DFT results

F occupying the oxygen site in a-InGaZnO4 cooled from the melt at 3 K/ps, at an O site originally bonded to Zn at 1.98 Å, In at 2.15 Å, In at 2.17 Å, In at 2.19 Å by hybrid DFT (HSE06) (remark: a learned potential made the glass; not checked against measurements; one site in one model) => Fermi level, counted upwards from the conduction band minimum, at which the ion takes two electrons and parts into a neutral O vacancy and a distant ion (charge +1) 0.83 eV
NbAs (I41md), free-standing 1.13 nm thick (112) film, 10 atomic layers, unlike faces with the top one Nb-terminated, with 3.2 H atoms/nm² adsorbed in an ordered layer on the top face, 300 K, current along [1-10] by PBEsol on rescaled r2SCAN geometries (remark: not checked against measurements; functionals differ widely on its moments) => ballistic conductance per width 2.88 G₀/nm, ballistic conductance per cross-sectional area 0.199 ×10¹⁵ S/m², ratio to the bulk's ballistic conductance per area 3.23, ratio to the bulk's conductivity (at the same constant relaxation time) 1.13, ratio to the clean film's ballistic conductance (along the same crystal direction) 0.810
clean (100) surface of TiN, surface N atom (bonded to 5 Ti, and to Si of the adsorbate; 0.1 Å above the adsorbate-free surface's top heavy atom) beside intact adsorbed SiH3Cl, coverage 0.86 per nm² by r2SCAN on r2SCAN+rVV10 geometries (remark: at best metastable, as a reacted form is lower) => Bader charge of N (ground state) -1.94 e, Bader charge of N (with the core hole, counting its charge) -1.59 e
wurtzite ZnO with Y on 12.5% of the cation sites and compensating vacancies on 6.25% of the cation sites, stress-free, one quasi-random Zn39Y6O48 cell by r2SCAN+rVV10 (remark: not checked against measurements) => longitudinal sound speed along c at open circuit 6.09 km/s